Calculated properties

## hydroxylated hexagonal La2O3(0001) (10.0 OH/nm²), surface O atom (bonded to 3 La, and to Al of the adsorbate; 0.3 Å below the adsorbate-free surface's top heavy atom) beside the adsorbed product of the step O-AlMeCl* + H2O → O-AlCl(OH)* + CH4 (earlier: AlMe2Cl monomer binds at O-H and loses Me as CH4), coverage 0.83 per nm²
HSE06 ΔSCF on r2SCAN+rVV10 geometries results
remark: its lab check passed, but had no case like this; one of several forms of this termination; the surface is metastable, as it has a lower form; the product may have lower forms; a little less sure, as it converged slowly
O 1s binding energy (referenced to the vacuum level of the adsorbate-free surface, calibrated to one measured line): 532.76 eV

## α-cristobalite SiO2(101) with 4.9 OCH3 per nm², surface O atom (bonded to 2 Si, and to Hf of the adsorbate; 2.2 Å below the adsorbate-free surface's top heavy atom) beside intact adsorbed HfCl4, coverage 0.61 per nm²
r2SCAN ΔSCF on r2SCAN+rVV10 geometries results
remark: its lab check passed, but had no case like this
O 1s binding energy (referenced to the vacuum level of the adsorbate-free surface, calibrated to one measured line): 537.70 eV
O 1s relative binding energy (substrate line set to zero): 0.84 eV
O 1s XPS shift due to initial-state effects, measured from the substrate's own peak: 1.04 eV
final-state contribution to the O 1s core-level shift relative to the substrate peak: -0.20 eV

## hydroxylated (-111) face of monoclinic-phase HfO2 bearing 2.3 terminal and 2.3 bridging OH groups per square nanometer, surface O atom (bonded to 3 Hf, and to Si of the adsorbate; 0.9 Å below the adsorbate-free surface's top heavy atom) beside intact adsorbed SiBr4, coverage 0.76 per nm²
r2SCAN ΔSCF on r2SCAN+rVV10 geometries results
remark: its lab check passed, but had no case like this; partly dissociated, with a bond stretched by over 18%; at best metastable, as a reacted form is lower
O 1s binding energy (referenced to the vacuum level of the adsorbate-free surface, calibrated to one measured line): 536.00 eV
O 1s relative binding energy (substrate line set to zero): 0.79 eV
O 1s XPS shift due to initial-state effects, measured from the substrate's own peak: 0.56 eV
final-state contribution to the O 1s core-level shift relative to the substrate peak: 0.23 eV

## hydroxylated α-Al2O3(1-102) substrate with 4.1 × 10¹⁴ terminal and 4.1 × 10¹⁴ bridging OH groups per cm², O atom (bonded to H and C; donating an H bond to O) of intact adsorbed acetylacetone (enol), coverage 0.82 per nm²
PBEsol ΔSCF on r2SCAN+rVV10 geometries results
remark: at best metastable, as a reacted form is lower
O 1s binding energy (referenced to the vacuum level of the adsorbate-free surface, calibrated to one measured line): 538.18 eV
O 1s relative binding energy (substrate line set to zero): 2.32 eV

## hydroxylated wurtzite ZnO(0001) (5.6 bridging OH/nm²), surface O atom (bonded to H and 2 Zn; 0.3 Å above the adsorbate-free surface's top heavy atom) beside intact adsorbed PH3, coverage 0.92 per nm²
r2SCAN ΔSCF on r2SCAN+rVV10 geometries results
remark: its lab check passed, but had no case like this; the slab has an unscreened polarization field; the slab's own field lowers the top's lines by roughly 0.2 eV against the substrate's; a bond of the surface opens
O 1s binding energy (referenced to the vacuum level of the adsorbate-free surface, calibrated to one measured line): 534.47 eV
O 1s relative binding energy (substrate line set to zero): 1.20 eV
O 1s XPS shift due to initial-state effects, measured from the substrate's own peak: 0.26 eV

## hydroxylated (001) face of anatase-phase TiO2 bearing 4.7 terminal OH groups per square nanometer, O atom (in ClHOTi; bonded to H and Ti; accepting an H bond from O, donating an H bond to O) of the adsorbed product of the step (O)2TiCl2* + H2O → (O)2TiCl(OH)* + HCl (earlier: TiCl4 binds at O-H and loses Cl as HCl, then the grafted group loses Cl as HCl to another O-H), coverage 0.78 per nm²
HSE06 ΔSCF on r2SCAN+rVV10 geometries results
remark: its lab check passed, but had no case like this; the real surface's full reconstruction is left out; the product may have lower forms
O 1s binding energy (referenced to the vacuum level of the adsorbate-free surface, calibrated to one measured line): 536.88 eV
O 1s relative binding energy (substrate line set to zero): 1.13 eV

## pristine monoclinic ZrO2(-111), surface O atom (bonded to 2 Zr, and to Ta of the adsorbate; 0.1 Å above the adsorbate-free surface's top heavy atom) beside intact adsorbed Ta(NMe2)5, coverage 0.75 per nm²
r2SCAN ΔSCF on r2SCAN+rVV10 geometries results
remark: its lab check passed, but had no case like this; partly dissociated, with a bond stretched by over 18%
O 1s binding energy (referenced to the vacuum level of the adsorbate-free surface, calibrated to one measured line): 534.99 eV
O 1s relative binding energy (substrate line set to zero): -0.16 eV
O 1s XPS shift due to initial-state effects, measured from the substrate's own peak: -0.15 eV
final-state contribution to the O 1s core-level shift relative to the substrate peak: -0.01 eV

## amorphous InGaZnO4 with 6.9 OH per nm², surface O atom (bonded to Ga, and to Ga of the adsorbate; accepting an H bond from O; 0.6 Å below the adsorbate-free surface's top heavy atom) beside the adsorbed product of the step O-Ga(NMe2)2* + H2O → O-Ga(NMe2)(OH)* + HNMe2 (earlier: Ga(NMe2)3 monomer binds at O-H and loses NMe2 as HNMe2), coverage 0.86 per nm²
HSE06 ΔSCF on r2SCAN+rVV10 geometries results
remark: its lab check passed, but had no case like this; one small patch, and a learned potential made the glass; the surface is metastable, as it has a lower form; the product may have lower forms
O 1s binding energy (referenced to the vacuum level of the adsorbate-free surface, calibrated to one measured line): 534.97 eV
O 1s relative binding energy (substrate line set to zero): 0.44 eV